Computed values

| Compound | Symmetry | System | Theory | Remark | E<sub>surf</sub> [J m-2] |
|---|---|---|---|---|---|
| Y3Se2 | R-3c | (10-11) surface, 11.3 Å film | HSE06 hybrid DFT | doubtful: it includes the strain energy of another functional's geometry | 0.81 |
| Sc<sub>3</sub>SnO(101) slab | #127 | 12.7 Å slab | SevenNet-l3i5 (machine-learned potential) | doubtful | 1.23 |
| Ag<sub>2</sub>CdGeSe<sub>3</sub>Te(010) slab | #8 | 16.8 Å slab | GAM | doubtful: it includes the strain energy of another functional's geometry | 0.21 |
| Nb<sub>6</sub>Mo<sub>5</sub>Rh(001) slab | #71 | 6.8 Å slab | r2SCAN meta-GGA | - | 3.04 |
| lithium tungsten oxide-IV(001) slab | #15 | 12.5 Å slab | r2SCAN+D3(BJ) | - | 0.72 |
| MgPdGa(100) slab | #62 | 8.7 Å slab | r2SCAN+rVV10+SOC | doubtful: it includes the strain energy of another functional's geometry | 1.35 |
| Hf<sub>2</sub>Ti<sub>3</sub>Ge<sub>4</sub>(010) slab | #14 | 3.4 Å slab | r2SCAN meta-GGA | - | 2.19 |
| Mg<sub>2</sub>Ga(10-10) slab | #189 | 18.7 Å slab | PBEsol+D3(BJ) | doubtful: it includes the strain energy of another functional's geometry | 1.08 |
| Mg2Pb3S4Se | R-3m | (11-20) surface, 8.0 Å film | GGA-PBEsol | doubtful: the cells may differ in a second way, such as a distortion that only some of them made, so their differences needn't come from the stated change | 0.41 |
| FeCo2Al8 | Immm | (001) surface, 10.6 Å film | MACE-MPA-0 (machine-learned potential) | not the ground state | 1.69 |
| tellurium (Te) | #19 | (010)-oriented surface, 17.0 Å slab | PET-OMAD-S (machine-learned potential) | - | 0.17 |
| scheelite-type SrZnF<sub>4</sub>(001) slab | - | 11.6 Å slab | DFT-LDA | doubtful: it includes the strain energy of another functional's geometry | 0.72 |
| Y<sub>5</sub>HfN<sub>6</sub>(010) slab | #12 | 10.1 Å slab | PET-OMAD-S (machine-learned potential) | - | 1.97 |
| Nb<sub>4</sub>VSn<sub>2</sub>(0001) slab | #166 | 13.1 Å slab | DFT-LDA | doubtful: it includes the strain energy of another functional's geometry | 2.86 |
| Ga<sub>4</sub>AlAs<sub>5</sub>(010) slab | #8 | 6.0 Å slab | DFT-LDA | doubtful: it includes the strain energy of another functional's geometry | 0.90 |
| Sc3Ru2Co | P4/mmm | (110) surface, 8.9 Å film | r2SCAN meta-GGA | - | 2.08 |
| Mg<sub>2</sub>ScZn(110) slab | #99 | 17.8 Å slab | MACE-MPA-0 (machine-learned potential) | - | 0.90 |
| BaSrCl<sub>4</sub>(11-20) slab | #166 | 7.5 Å slab | r2SCAN meta-GGA | - | 0.32 |
| Pd<sub>2</sub>NiTe<sub>4</sub>(010) slab | #12 | 10.2 Å slab | HSE06 hybrid DFT | doubtful: it includes the strain energy of another functional's geometry | 0.45 |
| TlBr | P63/mmc | (10-10) surface, 11.6 Å film | r2SCAN meta-GGA | - | 0.13 |
| MgYSc4 | P4/mmm | (101) surface, 9.6 Å film | r2SCAN meta-GGA | - | 1.17 |
| Pb<sub>4</sub>SnSSe<sub>4</sub>(010) slab | #12 | 8.5 Å slab | MACE-MPA-0 (machine-learned potential) | - | 0.19 |
| K<sub>3</sub>NbO<sub>2</sub>S<sub>2</sub>(110) slab | #42 | 10.3 Å slab | HSE06 hybrid DFT | - | 0.28 |
| Ba<sub>2</sub>SbSnP(100) slab | #11 | 14.7 Å slab | GGA-PBEsol | - | 0.28 |
| Fe<sub>2</sub>Pt<sub>4</sub>Ni<sub>3</sub>(110) slab | #12 | 10.2 Å slab | GGA-PBEsol | - | 2.43 |
| RhPt(110) slab | #141 | 9.5 Å slab | GGA-PBEsol | - | 2.57 |
| Mg<sub>2</sub>NiSi(10-10) slab | #194 | 3.5 Å slab | r2SCAN meta-GGA | - | 1.25 |
| IrRh<sub>8</sub>(001) slab | #139 | 5.7 Å slab | r2SCAN meta-GGA | - | 2.67 |
| V<sub>6</sub>Mo(11-20) slab | #148 | 16.7 Å slab | SCAN+rVV10 | doubtful: it includes the strain energy of another functional's geometry | 3.29 |
| NbP2 | C2/m | (110) surface, 6.0 Å film | vdW-DF3-opt2 | doubtful: it includes the strain energy of another functional's geometry | 1.81 |
| Y<sub>3</sub>PtAl<sub>3</sub>Si<sub>2</sub>(10-10) slab | #189 | 11.8 Å slab | DFT-LDA | doubtful: it includes the strain energy of another functional's geometry | 1.43 |
| Ba<sub>2</sub>AuO<sub>4</sub>(001) slab | #139 | 12.9 Å slab | HSE06 hybrid DFT | doubtful: it includes the strain energy of another functional's geometry | 0.49 |